First-principles data

r²SCAN+rVV10 gives the reaction O-H* + Si(OEt)4 → O-Si(OEt)3* + EtOH (first ligand exchange) on hydroxylated alpha-Al2O3 (0001) surface with 15.3 bridging OH groups per square nanometre (A = 1.37 nm² per surface cell) (remark: this method missed its lab check on barriers; a lower path may exist; the saddle covers only part of the step) an activation barrier from the adsorbed state of 0.88 eV, an energy of the transition state above the separated reactants of -0.19 eV, a reverse barrier from the adsorbed products of 1.36 eV and an E_a,overall incl. desorption (largest energy increase from any state to a later one) of 0.88 eV.

HSE06-D3(BJ)//r²SCAN+rVV10 predicts that the etch step (*CH2)(*O)2SiF + HCl(g) → (*CH2)(*O)SiClF + *OH (HCl breaking the Si-O back bond; CH2 in place of one of the site's O neighbours) on α-cristobalite SiO2(101) with 4.9 single silanols per nm² (1.63 nm² cell) (remark: r2SCAN+rVV10 missed its lab check on barriers) has an energy barrier from the adsorbed reactants to the transition state of 1.53 eV, a ΔE_TS vs. isolated reactants of 1.15 eV and a reverse barrier of 0.37 eV.